DFT results

formula & symmetry & system & method & remark & result \\
\hline
Cu$_{4}$RhSc & F-43m & - & DFT (PBEsol) & - & density of states within about 0.4 eV of the Fermi level 0.622 states/eV per atom \\
MoNbZrN$_{3}$ & P-3m1 & Ti incorporated on the Mo sublattice, 1-in-8 replacement & r²SCAN+D3(BJ) & - & density of states within about 0.4 eV of the Fermi level 0.373 states/eV per atom \\
Sc4Ni6SnGe3 & Pm & - & r2SCAN meta-GGA & - & density of states within about 0.4 eV of the Fermi level 0.623 states/eV per atom; energy of mixing from Sc2Ni3Sn2 and Sc2Ni3Ge2 in the R3m structure 11.15 meV/atom \\
CaLaAuCu & F-43m & neutral Au-on-La antisite, 32-atom cell & r2SCAN meta-GGA & - & density of states within about 0.4 eV of the Fermi level 0.640 states/eV per atom \\
RhSr$_{3}$N$_{3}$ & P6$_{3}$/m & Co incorporated on the Rh sublattice, 1-in-4 replacement & HSE12s & doubtful: the cell isn't fully relaxed & density of states within about 0.4 eV of the Fermi level 0.088 states/eV per atom; spin polarisation near the Fermi level -3.84 %; net spin moment of the cell 4 μB; largest spin moment on one atom 2.756 μB \\
PtCoWTi & Pmmm & Ta incorporated on the Ti sublattice, 1-in-8 replacement & r2SCAN meta-GGA & - & density of states within about 0.4 eV of the Fermi level 0.787 states/eV per atom \\
ZrHfSbAs & P6$_{3}$mc & Ta incorporated on the Zr sublattice, 1-in-8 replacement & DFT-LDA & - & density of states within about 0.4 eV of the Fermi level 0.309 states/eV per atom \\
InTa$_{3}$ & P4/mmm & - & r²SCAN+rVV10+SOC & - & density of states within about 0.4 eV of the Fermi level 0.561 states/eV per atom \\
SnPt$_{9}$Zr$_{2}$ & P4/mmm & neutral antisite Sn on the Pt sublattice (site 2 of 4), 24-atom simulation cell & r2SCAN meta-GGA & - & density of states within about 0.4 eV of the Fermi level 0.498 states/eV per atom \\
Ga$_{2}$InN$_{2}$As & Imm2 & neutral Ga vacancy (next to 2 N), 30-atom simulation cell & HISS & - & density of states within about 0.4 eV of the Fermi level 0.073 states/eV per atom \\
Al$_{2}$Ga$_{8}$AsPSb$_{8}$ & Cm & - & DFT (PBEsol) & - & density of states within about 0.4 eV of the Fermi level 0.052 states/eV per atom; energy of mixing from Ga4AlAsSb4 and Ga4AlPSb4 in the R3m structure -0.420 meV/atom \\
Al$_{3}$Ni$_{2}$V & P4/mmm & neutral N in an interstitial position, 24-atom simulation cell & LAK & - & density of states within about 0.4 eV of the Fermi level 0.456 states/eV per atom \\
GaY$_{2}$CaO & P4/mmm & - & mBEEF & - & density of states within about 0.4 eV of the Fermi level 0.429 states/eV per atom \\
Nb4FeP & P4/mcc & - & r2SCAN meta-GGA & - & density of states within about 0.4 eV of the Fermi level 0.883 states/eV per atom \\
C15 Cr$_{2}$Nb & Fd-3m & Sn incorporated on the Cr sublattice, 1-in-16 replacement & HSE06 hybrid DFT & - & density of states within about 0.4 eV of the Fermi level 0.584 states/eV per atom \\
ScNi2Au & P4/mmm & - & DFT (PBEsol) & doubtful & density of states within about 0.4 eV of the Fermi level 0.361 states/eV per atom \\
Al$_{3}$IrTi$_{2}$ & P6$_{3}$/mmc & neutral Ti vacancy, 36-atom simulation cell & r²SCAN+D3(BJ)-ATM & - & density of states within about 0.4 eV of the Fermi level 0.644 states/eV per atom; spin polarisation near the Fermi level 14.20 %; net spin moment of the cell 10.93 μB; largest spin moment on one atom 0.951 μB \\
Hf$_{6}$CN$_{5}$ & P2/m & - & r2SCAN meta-GGA & - & density of states within about 0.4 eV of the Fermi level 0.251 states/eV per atom \\
Ag$_{2}$CaGe$_{2}$ & Fmmm & - & DFT-LDA & - & density of states within about 0.4 eV of the Fermi level 0.330 states/eV per atom \\
WP2 & Cmc21 & - & HSE12s+SOC & - & density of states within about 0.4 eV of the Fermi level 0.130 states/eV per atom \\
GaB$_{5}$P$_{6}$ & P3m1 & - & r2SCAN meta-GGA & - & density of states within about 0.4 eV of the Fermi level 0.074 states/eV per atom \\
Ag$_{2}$Au$_{3}$Ba$_{3}$ & P2$_{1}$/m & - & r²SCAN+SOC & - & density of states within about 0.4 eV of the Fermi level 0.445 states/eV per atom \\
AgRh$_{2}$Se$_{4}$ & I4$_{1}$/amd & neutral antisite Ag on the Rh sublattice, 28-atom simulation cell & r²SCAN+rVV10 & - & density of states within about 0.4 eV of the Fermi level 0.536 states/eV per atom \\
Al$_{3}$Ti$_{2}$Hf$_{4}$C$_{3}$ & C2/c & B incorporated on the C sublattice (site 2 of 2), 1-in-6 replacement & DFT (PBEsol) & - & density of states within about 0.4 eV of the Fermi level 0.431 states/eV per atom \\
In$_{3}$Pt$_{2}$ & P-3m1 & Pd incorporated on the Pt sublattice, 1-in-18 replacement & HISS & - & density of states within about 0.4 eV of the Fermi level 0.185 states/eV per atom \\
InHgCl & I4/mmm & - & r²SCAN+rVV10 & - & density of states within about 0.4 eV of the Fermi level 0.082 states/eV per atom \\
Ga$_{2}$Al$_{3}$Zn$_{3}$ & R-3m & - & HSE06 hybrid DFT & doubtful: it relaxed to a cell whose proportions differ from the given one's by over 8% & density of states within about 0.4 eV of the Fermi level 0.286 states/eV per atom; highest zone-centre vibration of the computed cell 302.4 cm⁻¹; energy of mixing from Zn3Ga5 and Zn3Al5 in the R-3m structure 4.313 meV/atom \\
AlCo$_{2}$Ge & Fm-3m & Si incorporated on the Al sublattice, 1-in-8 replacement & HSEsol & - & density of states within about 0.4 eV of the Fermi level 0.206 states/eV per atom; spin polarisation near the Fermi level 9.71 %; net spin moment of the cell 12.89 μB; largest spin moment on one atom 1.024 μB \\
V$_{2}$Te$_{3}$ & - & Bi incorporated on the Te sublattice (site 1 of 3) in a sheet, 16.7% Bi-doped & HSE06 hybrid DFT & - & density of states within about 0.4 eV of the Fermi level 0.243 states/eV per atom \\
MoSiC$_{2}$ & P1 & neutral antisite Si on the Mo sublattice (site 1 of 3), 24-atom simulation cell & r2SCAN meta-GGA & - & density of states within about 0.4 eV of the Fermi level 0.297 states/eV per atom \\
Sn$_{3}$InAl$_{2}$Ir$_{4}$ & Pm & - & DFT (PBEsol) & - & density of states within about 0.4 eV of the Fermi level 0.334 states/eV per atom; energy of mixing from Ir4In3Sn3 and Ir4Al3Sn3 in the P2/m structure -3.907 meV/atom \\
NiIr$_{3}$Fe$_{4}$ & C2/m & Co incorporated on the Fe sublattice, 1-in-16 replacement & HSE06 hybrid DFT & not the ground state & density of states within about 0.4 eV of the Fermi level 0.427 states/eV per atom; spin polarisation near the Fermi level -32.50 %; net spin moment of the cell 61.53 μB; largest spin moment on one atom 3.412 μB \\